DFT results

crystal, space group, system, theory, remark, result
4H-silicon carbide, P63mc, "Be-O pair (Be_Si–O_i), 4H polytype, charge 0, on the Si site with 4 C at 1.89 to 1.90 Å, atom: C with 1 O at 1.58 Å and 3 Si at 1.86 to 2.00 Å, 1.6 Å from the defect", PBEsol ΔSCF on r²SCAN geometries, such values missed their lab check, C 1s core-level shift relative to the same site in the perfect crystal 1.80 eV; C 1s XPS chemical shift vs. the mean of all carbon sites in the defect-free crystal 1.82 eV
"Ta2O5 (amorphous, 4.7 surface OH per nm²)", -, "C atom (in C6H17HfN2O; bonded to 3 H and C; one of 2 alike) of the adsorbed product of the step O-Hf(NEtMe)3* + H2O → O-Hf(NEtMe)2(OH)* + HNEtMe (earlier: Hf(NEtMe)4 binds at O-H and loses NEtMe as HNEtMe), coverage 0.79 × 10¹⁴ cm⁻²", HSE06 ΔSCF on r²SCAN+rVV10 geometries, "not checked against measurements; one small patch, and a learned potential made the glass; the surface is metastable, as it has a lower form; the product may have lower forms", carbon 1s core-electron binding energy shift (ΔCEBE) from the C site with 3 H and one C as bonded neighbours in an isolated TEMAH molecule -0.75 eV
bare AlN(10-10) surface, -, "C atom (bonded to 2 C and F) of intact adsorbed hexafluorobutadiene, coverage 1.08 × 10¹⁴ cm⁻²", HSE06 ΔSCF on r²SCAN+rVV10 geometries, "not checked against measurements; at best metastable, as a reacted form is lower; less sure, as electrons probably drifted into a level that the hole pulls down", carbon 1s core-level binding-energy shift relative to carbon bonded to 2 carbon and F in gaseous C4F6 -1.85 eV
clean Ti(0001), -, "C atom (in C5H7O; bonded to 3 H and C; one of 2 alike) of reacted acetylacetone (enol) (split into C5H7O (on Ti), O (on Ti) and H (on Ti)), coverage 0.84 × 10¹⁴ cm⁻²", r²SCAN ΔSCF on r²SCAN+rVV10 geometries, not checked against measurements; other products may be lower, "core-level C 1s binding-energy shift (relative to C bonded to 3 H and C in gaseous Hacac, a mean over 2 such atoms, after adding the adsorbate-free surface's work function) -1.67 eV; initial-state part of the C 1s shift (relative to C bonded to 3 H and C in gaseous Hacac, a mean over 2 such atoms, after adding the adsorbate-free surface's work function) 0.99 eV; final-state (screening) part of the C 1s shift (relative to C bonded to 3 H and C in gaseous Hacac, a mean over 2 such atoms, after adding the adsorbate-free surface's work function) -2.66 eV"
(0001)-oriented α-Al2O3 with its surface hydroxylated to 15.3 bridging OH per nm², -, "C atom (in a molecule with no bond to the surface; bonded to 4 C) of intact adsorbed tBuCOOH, coverage 0.73 × 10¹⁴ cm⁻²", r²SCAN ΔSCF on r²SCAN+rVV10 geometries, not checked against measurements, core-level C 1s binding-energy shift (relative to C bonded to 4 C in gaseous tBuCOOH) -1.12 eV; initial-state part of the C 1s shift (relative to C bonded to 4 C in gaseous tBuCOOH) -0.37 eV; final-state (screening) part of the C 1s shift (relative to C bonded to 4 C in gaseous tBuCOOH) -0.75 eV
β-Si3N4(0001) with 6.0 NH2 and 6.0 NH per nm², -, "C atom (in C8H21N3Ta; bonded to 3 H and C; one of 5 alike) of the adsorbed product of the step N-Ta(NtBu)(NEt2)2* + NH3 → N-Ta(NtBu)(NH2)(NEt2)* + HNEt2 (earlier: Ta(NtBu)(NEt2)3 binds at N-H and loses NEt2 as HNEt2), coverage 0.67 per nm²", r²SCAN ΔSCF on r²SCAN+rVV10 geometries, not checked against measurements; the product may have lower forms, "core-level C 1s binding-energy shift (relative to C bonded to 3 H and C in gaseous Ta(NtBu)(NEt2)3, C-C 1.53 Å) -0.67 eV; initial-state part of the C 1s shift (relative to C bonded to 3 H and C in gaseous Ta(NtBu)(NEt2)3, C-C 1.53 Å) -0.03 eV; final-state (screening) part of the C 1s shift (relative to C bonded to 3 H and C in gaseous Ta(NtBu)(NEt2)3, C-C 1.53 Å) -0.64 eV"
"Ir(111)-(2×2)-O (θ = 1/4, fcc sites)", -, "C atom (in C3H9AlN; bonded to 3 H and N; one of 3 alike) of reacted AlH3(NMe3) (split into C3H11AlN (on Ir and O) and H (on Ir)), coverage 0.98 × 10¹⁴ cm⁻²", r²SCAN ΔSCF on r²SCAN+rVV10 geometries, not checked against measurements; other products may be lower; the hole is probably overscreened in this small cell, "core-level C 1s binding-energy shift (relative to C bonded to 3 H and N in gaseous AlH3(NMe3), after adding the adsorbate-free surface's work function) 0.52 eV; final-state (screening) part of the C 1s shift (relative to C bonded to 3 H and N in gaseous AlH3(NMe3), after adding the adsorbate-free surface's work function) -1.43 eV"
hydroxylated anatase TiO2(001) at a terminal OH coverage of 4.7 nm⁻², -, "C atom (in C7H11NTi; bonded to 3 H and N; one of 2 alike) of the adsorbed product of the step O-H* + O-Ti(C5H5)(NMe2)2* → (O)2Ti(C5H5)(NMe2)* + HNMe2 (earlier: TiCp(NMe2)3 binds at O-H and loses NMe2 as HNMe2), coverage 0.78 × 10¹⁴ cm⁻²", PBEsol ΔSCF on r²SCAN+rVV10 geometries, not checked against measurements; the real surface's full reconstruction is left out; the product may have lower forms, core-level C 1s binding-energy shift (relative to C bonded to 3 H and N in gaseous TiCp(NMe2)3) -0.11 eV
clean Rh(111), -, "C atom (in C2H6Si; bonded to 3 H and Si; one of 2 alike) of the adsorbed product of the step SiMe3* → SiMe2* + Me* (earlier: SiMe3(NMe2) dissociates at its bond to NMe2), coverage 1.01 × 10¹⁴ cm⁻²", r²SCAN ΔSCF on r²SCAN+rVV10 geometries, not checked against measurements; the product may have lower forms, "core-level C 1s binding-energy shift (relative to C bonded to 3 H and Si in gaseous SiMe3(NMe2), after adding the adsorbate-free surface's work function) -0.96 eV; initial-state contribution to ΔEB(C 1s), referred to the vacuum level by adding the adsorbate-free slab's work function, relative to the C site with one Si and 3 H neighbors in (CH3)3SiN(CH3)2(g) 1.33 eV; relaxation contribution to the C 1s XPS chemical shift (referenced to C with 3 H and one Si as bonded neighbors in TMSDMA vapor, work function of the surface before adsorption added) -2.29 eV"
bare GaN(10-10) surface, -, "C atom (in C2H5; bonded to 3 H and C; 2.4 Å above the adsorbate-free surface's top heavy atom) of reacted AlEt3 (split into C2H5Al (on Ga and N) and 2 × C2H5 (on Ga)), coverage 1.01 × 10¹⁴ cm⁻²", HSE06 ΔSCF on r²SCAN+rVV10 geometries, not checked against measurements; other products may be lower, C 1s binding energy shift relative to C bonded to 3 H and C in gas-phase AlEt3 -0.90 eV
bare GaAs(110) surface, -, "C atom (bonded to H and 2 C) of intact adsorbed hexafluoroacetylacetone (enol), coverage 0.74 × 10¹⁴ cm⁻²", PBEsol ΔSCF on r²SCAN+rVV10 geometries, not checked against measurements, C 1s core-level shift (CLS) referenced to C bonded to H and 2 C atoms in gas-phase hexafluoroacetylacetone (Hhfac) -2.78 eV
bare Si0.5Ge0.5(100) slab with surface dimers buckled in a p(2 × 2) pattern, -, "C atom (in C8H13Pt; bonded to H and 2 C, and to Si of the surface) of reacted Pt(MeCp)Me3 (split into C8H13Pt (on Ge and Si) and CH3 (on Si)), coverage 0.82 × 10¹⁴ cm⁻²", HSE06 ΔSCF on r²SCAN+rVV10 geometries, not checked against measurements; one random arrangement of the alloy; other products may be lower, "core-level C 1s binding-energy shift (relative to C bonded to H, 2 C and Pt in gaseous Pt(MeCp)Me3, a mean over 2 such atoms) -0.86 eV"
hydroxylated monoclinic ZrO2(-111) surface (4.5 bridging OH/nm²), -, "C atom (bonded to 2 F and 2 C; one of 4 alike) of intact adsorbed octafluorocyclobutane, coverage 0.75 × 10¹⁴ cm⁻²", PBEsol ΔSCF on r²SCAN+rVV10 geometries, not checked against measurements, core-level C 1s binding-energy shift (relative to C bonded to 2 F and 2 C in gaseous C4F8) -0.63 eV
α-cristobalite SiO2(101) with 4.9 single silanols per nm², -, "C atom (in CH5O3Si; bonded to 3 H and Si) of the adsorbed product of the step O-SiH2Me* + O3 → O-SiHMe(OOOH)* (earlier: SiH3Me binds at O-H and loses H as H2), coverage 0.61 per nm²", HSE06 ΔSCF on r²SCAN+rVV10 geometries, not checked against measurements; the product may have lower forms, core-level C 1s binding-energy shift (relative to C bonded to 3 H and Si in gaseous SiH3Me) -0.50 eV
hydroxylated monoclinic HfO2(001) surface (7.6 bridging OH/nm²), -, "C atom (bonded to H, 2 C and Hf) of intact adsorbed HfCp(NMe2)3, coverage 0.95 × 10¹⁴ cm⁻²", PBEsol ΔSCF on r²SCAN+rVV10 geometries, "not checked against measurements; partly dissociated, with a bond stretched by over 18%; at best metastable, as a reacted form is lower", "ΔEB(C 1s) vs. C bonded to H, 2 C and Hf in HfCp(NMe2)3(g) -1.32 eV"
clean Ta(110), -, "C atom (in C3H9Si; bonded to 3 H and Si) of reacted SiMe3Cl (split into C3H9Si (on Ta) and Cl (on Ta)), coverage 0.81 × 10¹⁴ cm⁻²", PBEsol ΔSCF on r²SCAN+rVV10 geometries, not checked against measurements; other products may be lower, vacuum-referenced C 1s binding-energy shift (work function of the adsorbate-free surface added) vs. C bonded to 3 H and Si in gas-phase trimethylsilyl chloride -1.44 eV
clean Ni(111), -, "C atom (in C2H5S; bonded to 2 H, C and S) of reacted EtSH (split into C2H5S (on Ni) and H (on Ni)), coverage 1.20 × 10¹⁴ cm⁻²", RPBE ΔSCF on r²SCAN+rVV10 geometries, not checked against measurements; other products may be lower, "core-level C 1s binding-energy shift (relative to C bonded to 2 H, C and S in gaseous EtSH, after adding the adsorbate-free surface's work function) -1.70 eV"
"bare Si(111), with adatoms and rest atoms (2×2)", -, "C atom (bonded to H, C and N; one of 2 alike) of intact adsorbed pyridine, coverage 0.65 per nm²", HSE06 ΔSCF on r²SCAN+rVV10 geometries, "not checked against measurements; the real surface's full reconstruction is left out; less sure, as electrons probably drifted into a level that the hole pulls down", "shift in C 1s binding energy from C bonded to H, N and C in gaseous pyridine -1.74 eV"
nitrided SiO2 layer on the basal faces of 4H-SiC, -, C atom (bonded to 4 Si at 1.88 to 1.98 Å; 2.3 Å from the defect's centre; 1.2 Å into the 4H-SiC from the interface at the Si face (0001) of 4H-SiC) at interstitial H (charge -1; 2.5 Å into the 4H-SiC from the interface at the Si face (0001) of 4H-SiC) in a stack, PBEsol ΔSCF on HSE06 geometries, atoms' shifts narrowly missed their lab check; one small model of the interface, "C 1s BE shift (reference: mean peak position inside defect-free 4H-SiC) -0.32 eV; initial-state part of ΔEB(C 1s) w.r.t. the mean EB of interior sites in 4H-SiC with the defect absent -0.27 eV; C 1s binding energy shift due to final-state effects, relative to the average inside the 4H-SiC with the defect absent -0.05 eV"
clean β-Ga2O3(010) surface, -, "C atom (in C2H5Zn; bonded to 3 H and C) of reacted ZnEt2 (split into C2H5Zn (on Ga and O) and C2H5 (on Ga)), coverage 0.73 × 10¹⁴ cm⁻²", r²SCAN ΔSCF on r²SCAN+rVV10 geometries, "not checked against measurements; the surface is metastable, as it has a lower form; other products may be lower", C 1s CLS referenced to C bonded to 3 H and C in the free ZnEt2 molecule 0.22 eV; initial-state part of the C 1s shift (relative to C bonded to 3 H and C in gaseous ZnEt2) 1.39 eV; final-state (screening) part of the C 1s shift relative to C bonded to 3 H and C in gaseous ZnEt2 -1.17 eV
bare Mo(110), -, "C atom (bonded to 3 H and Hf, and to 3 Mo of the surface) of intact adsorbed Hf(MeCp)2Me(OMe), coverage 0.65 per nm²", r²SCAN ΔSCF on r²SCAN+rVV10 geometries, "not checked against measurements; partly dissociated, with a bond stretched by over 18%; at best metastable, as a reacted form is lower", "core-level C 1s binding-energy shift (relative to C bonded to 3 H and Hf in gaseous Hf(MeCp)2Me(OMe), after adding the adsorbate-free surface's work function) 1.37 eV; initial-state part of the C 1s shift (relative to C bonded to 3 H and Hf in gaseous Hf(MeCp)2Me(OMe), after adding the adsorbate-free surface's work function) 4.17 eV; final-state (screening) part of the C 1s shift (relative to C bonded to 3 H and Hf in gaseous Hf(MeCp)2Me(OMe), after adding the adsorbate-free surface's work function) -2.80 eV"
"InGaZnO4 (amorphous, 6.9 surface OH per nm²)", -, "C atom (in C2H6AlO; bonded to 3 H and C) of the adsorbed product of the step O-AlEt2* + H2O → O-AlEt(OH)* + C2H6 (earlier: AlEt3 monomer binds at O-H and loses Et as C2H6), coverage 0.86 × 10¹⁴ cm⁻²", r²SCAN ΔSCF on r²SCAN+rVV10 geometries, "not checked against measurements; one small patch, and a learned potential made the glass; the surface is metastable, as it has a lower form; the product may have lower forms", C 1s binding energy shift relative to C bonded to 3 H and C in gas-phase AlEt3 -1.20 eV; initial-state effect on the C 1s BE shift relative to the C atom bonded to 3 H and C in AlEt3 vapor -0.37 eV; ΔBE_final(C 1s) vs. C bonded to 3 H and C in gas-phase TEAL -0.83 eV
hydroxyl-terminated bixbyite In2O3(111) with 3.4 bridging OH groups per square nanometer, -, "C atom (in C12H33HfN4; bonded to 2 H, N and C; C-N 1.49 Å, C-C 1.52 Å; one of 2 alike) of reacted Hf(NEtMe)4 (turned into C12H33HfN4 (with H from the slab, on O)), coverage 0.56 × 10¹⁴ cm⁻²", HSE06 ΔSCF on r²SCAN+rVV10 geometries, not checked against measurements; other products may be lower, "ΔBE(C 1s) vs. gas-phase TEMAHf (reference C bonded to 2 H, N and C) -0.42 eV"
"CoSi2(111) (bare, Si-Co-Si termination)", -, "C atom (in C6H18N3Si; bonded to 3 H and N; one of 6 alike) of reacted SiH(NMe2)3 (split into C6H18N3Si (on Co and Si) and H (on Co)), coverage 0.91 × 10¹⁴ cm⁻²", r²SCAN ΔSCF on r²SCAN+rVV10 geometries, not checked against measurements; other products may be lower, "chemical shift ΔEb of the C 1s core level, vacuum-referenced by adding the adsorbate-free surface's work function, relative to C bound to 3 H and N in an isolated HSi(NMe2)3 molecule 0.08 eV"